Calculated properties

crystal & case & theory & remark & result \\
\hline
otherwise Br-passivated Si(001)-2×1 surface & reaction BH3(g) → BH2* + H* (dissociative adsorption) at the two atoms of one dimer (bare Si and bare Si), cell cross-section 2.36 nm² parallel to the surface & HSE06-D3(BJ)//r2SCAN+rVV10 with a CCSD(T) cluster correction & r2SCAN+rVV10 missed its lab check on barriers; a higher saddle may lie on the way; the saddle covers only a later part of the step; the saddle covers only part of the step & reverse barrier 0.10 eV \\
NH2/NH-terminated β-Si3N4(0001) (6.0 NH2/nm², 6.0 NH/nm²) & etch step (*N)2(*NH)Ti(NH2) + HF(g) → (*N)2(*NH)TiF + NH3(g) (HF replacing NH2; Ti in place of the reacting Si atom), computational cell spanning 1.50 nm² in the surface plane & HSE06-D3(BJ)//r2SCAN+rVV10 with a ωB97M-V cluster correction & r2SCAN+rVV10 missed its lab check on barriers; a higher saddle may lie on the way; the saddle covers only a later part of the step; the saddle covers only part of the step & reverse barrier (from the adsorbed products) 0.24 eV \\
Ge(100)-(2×1), with one Br on each dimer atom & etch step (*Ge)2GeBr2 + H2O(g) → (*Ge)GeBr2(OH) + *GeH (H2O breaking the Ge-Ge back bond; once the site has reacted with 1 Br2), 1.28 nm² cell & HSE06-D3(BJ)//r2SCAN+rVV10 with a ωB97M-V cluster correction & r2SCAN+rVV10 missed its lab check on barriers; a higher saddle may lie on the way; includes the strain of a crowded layer; one ligand starts as a bridge to another atom; other bonds change too; the saddle covers only a later part of the step; the saddle covers only part of the step & reverse barrier 0.96 eV \\
bare α-Al2O3(1-102) & etch step *OH + *OH → *O + H2O(g) (H2O forming from OH and a neighbouring OH; once the site has reacted with 2 HF), 1.22 nm² cell & rev-vdW-DF2//r2SCAN+rVV10 & not checked against measurements; the initial surface may have a lower form; the product is barely a minimum & reverse barrier (from the adsorbed products) 0.01 eV \\